Simulation summary

Calculations on ZrTiNbN₃ [P3m1] with PET-OMAD-S (machine-learned potential) yield a formation enthalpy of -1.69 eV atom⁻¹.
Calculations on AlGaSb₂ [P-4m2] with revPBE+D3(BJ) (remark: doubtful: it includes the strain energy of another functional's geometry) yield a formation enthalpy of -0.05 eV atom⁻¹.
With PBE, we obtain for NbMoNi₆ [P2₁/m] (2:2 superlattice) a formation enthalpy of -0.21 eV atom⁻¹.
Calculations on In₄N₂SbAs [Pmm2] (1:1 superlattice) with MACE-MPA-0 (machine-learned potential) yield a formation enthalpy of 0.13 eV atom⁻¹.